DFT results

## low quartz (SiO2), complex of a boron atom occupying a silicon lattice site and hydrogen in an interstitial position, N↑ − N↓ equivalent to 1 μB at q = +1 and 0 μB at q = 0
DD-r2SCAN results
remark: such values missed their lab check
relaxation energy in charge state +1, from the equilibrium geometry of charge state 0: 1.68 eV
relaxation energy in charge state 0, from the equilibrium geometry of charge state +1: 2.36 eV

## zinc-blende GaAs (space group F-43m), La on Ga's site, neutral, La relaxed off the site, 1e20 defects/cm³
HSE06 (partly with r2SCAN force constants) + T-matrix and Boltzmann transport results
remark: the same calculation in r2SCAN missed its lab check; from a small supercell, whose images affect the defect strongly; rough, as an atom is too loosely held to be harmonic
average rate of phonon scattering by defects at 0.5 THz from bond-stiffness changes alone: 0.33 ns⁻¹
average rate of phonon scattering by defects at 1 THz from bond-stiffness changes alone: 84 ns⁻¹
average rate of phonon scattering by defects at 1.5 THz from bond-stiffness changes alone: 35 ns⁻¹
average rate of phonon scattering by defects at 2 THz from bond-stiffness changes alone: 98 ns⁻¹
average rate of phonon scattering by defects at 3 THz from bond-stiffness changes alone: 70 ns⁻¹
average rate of phonon scattering by defects at 4 THz from bond-stiffness changes alone: 30 ns⁻¹

## Rh(Me-amd)(CO) adsorbed on Al/Rh-terminated RhAl(110), Me-amd: N,N'-dimethylacetamidinate
r2SCAN+rVV10//rev-vdW-DF2 results
remark: the same calculation in rev-vdW-DF2 missed its lab check
formation energy relative to Rh(s), CH4(g), NH3(g), H2O(g) and H2(g): 5.15 eV

## cubic GaP, oxygen atom occupying a phosphorus lattice site, [defect] = 1×10²⁰ cm⁻³, q = +1, ignoring scattering from mobile carriers
r2SCAN + T-matrix and Boltzmann transport results
remark: this method missed its lab check on dopants that give free carriers; the defect's scattering is probably a little low
average rate of phonon scattering by defects at 0.5 THz from bond-stiffness changes alone: 0.053 ns⁻¹
average rate of phonon scattering by defects at 1 THz from bond-stiffness changes alone: 1.4 ns⁻¹
average rate of phonon scattering by defects at 1.5 THz from bond-stiffness changes alone: 31 ns⁻¹
average rate of phonon scattering by defects at 2 THz from bond-stiffness changes alone: 67 ns⁻¹
average rate of phonon scattering by defects at 3 THz from bond-stiffness changes alone: 35 ns⁻¹